Calculated properties

the gas-phase dissociative ionization e⁻ + SiH2FBr → SiHFBr⁺ + H + 2 e⁻ by ωB97M-V//ωB97X-D3(BJ) (remark: not checked against measurements) -> minimum energy thermochemically required for the reaction at 0 K 11.77 eV
gas-phase dissociative electron attachment e⁻ + CH2Ph → Ph⁻ + CH2, parent molecule: benzyl radical by CCSD(T)//ωB97X-D3(BJ) (remark: not checked against measurements) -> minimum energy thermochemically required for the reaction at 0 K 4.12 eV
gas-phase dissociative ionization e⁻ + Zr(OMe)4(NH3) → Zr(OMe)3(NH3) + OCH3⁺ (rearranged) + 2 e⁻ by PBE0-D3(BJ)//ωB97X-D3(BJ) (remark: not checked against measurements) -> minimum energy thermochemically required for the reaction at 0 K 11.97 eV
gas-phase dissociative ionization e⁻ + MoO2Cl2(NMe3) → MoOCl2(NMe3)⁺ + O + 2 e⁻ by PBE0-D3(BJ)//ωB97X-D3(BJ) (remark: not checked against measurements) -> minimum energy thermochemically required for the reaction at 0 K 12.37 eV
the gas-phase dissociative electron attachment e⁻ + MoCpH(CO)3 → MoCp(CO)3⁻ + H by B2GP-PLYP-D3(BJ)//ωB97X-D3(BJ) (remark: not checked against measurements) -> minimum energy thermochemically required for the reaction at 0 K 0.10 eV
SbBr2 + F⁻ channel of DEA to gaseous SbFBr2 by PBE0-D3(BJ)//ωB97X-D3(BJ) (remark: not checked against measurements) -> minimum energy thermochemically required for the reaction at 0 K 1.17 eV
gas-phase dissociative ionization e⁻ + In(dmp) → In⁺ + dmp + 2 e⁻, dmp: 3-dimethylaminopropyl by ωB97M-V//ωB97X-D3(BJ) (remark: not checked against measurements) -> minimum energy thermochemically required for the reaction at 0 K 8.23 eV
dissociative electron ionisation of an isolated RuCl2(CO)2 molecule giving neutral RuCl(CO)2, Cl⁺ and 2 outgoing electrons by B2GP-PLYP-D3(BJ)//ωB97X-D3(BJ) (remark: not checked against measurements) -> minimum energy thermochemically required for the reaction at 0 K 15.70 eV
electron-induced dipolar dissociation of gaseous GeF2(OH) into F⁻ and GeF(OH)⁺ by PBE0-D3(BJ)//ωB97X-D3(BJ) (remark: not checked against measurements) -> minimum energy thermochemically required for the reaction at 0 K 10.18 eV
gas-phase dissociative electron attachment e⁻ + Zn(OH)(iPr-amd) → Zn(OH)⁻ + iPr-amd, iPr-amd: N,N'-diisopropylacetamidinato by ωB97M-V//ωB97X-D3(BJ) (remark: not checked against measurements) -> minimum energy thermochemically required for the reaction at 0 K 2.17 eV
the gas-phase dissociative electron attachment e⁻ + 1,3-C4H6 → C2H3⁻ + C2H3, parent molecule: 1,3-butadiene by r2SCAN-D4//ωB97X-D3(BJ) (remark: not checked against measurements) -> minimum energy thermochemically required for the reaction at 0 K 4.16 eV
the gas-phase dissociative electron attachment e⁻ + ScBr → Sc + Br⁻ by CCSD(T)//ωB97X-D3(BJ) (remark: not checked against measurements; a ground state's spin is unsure) -> minimum energy thermochemically required for the reaction at 0 K 0.43 eV